Computed values

B_Si close to the interface of the a-SiO2/a-InGaZnO4 heterostructure, model no. 2, 3.0 Å from interface 1 on the amorphous SiO2 side by HSE06 (remark: one site in one model; includes a wider rearrangement of the stack; this method missed its lab check) => 0/-1 trap level above the valence band edge of amorphous InGaZnO4 0.91 eV
O vacancy near the amorphous Al2O3/amorphous InGaZnO4 interface, 5.1 Å from interface 1 in a-InGaZnO4, coordinated by 2 Ga and 2 Zn by HSE06 (remark: one site in one model; one charge is only metastable; the glass itself may hold the carrier; includes a wider rearrangement of the stack; not converged with the cell's size; a lower structure may be missing; this method missed its lab check) => +2/0 trap level above the valence band edge of amorphous InGaZnO4 3.24 eV, trap level (+2/0) below EC of a-InGaZnO4 -0.62 eV, +2/0 trap level above the valence band edge of amorphous Al2O3 2.80 eV, trap level (+2/0) below EC of a-Al2O3 2.63 eV